r2SCAN meta-GGA predicts that Na3VOS3 (Pnma) has a mean Bader basin volume (Na) of 9.4 Å³, a mean Bader basin volume (V) of 9.2 Å³, a mean Bader basin volume (O) of 18.4 Å³ and a mean Bader basin volume (S) of 37.4 Å³. r²SCAN+rVV10 predicts that H<sub>8</sub>N<sub>3</sub>O<sub>2</sub>P (P2<sub>1</sub>/c, monoclinic) has a field gradient Vzz (P) of -1.92 ×10²¹ V/m² and a field gradient's asymmetry (P) of 0.57.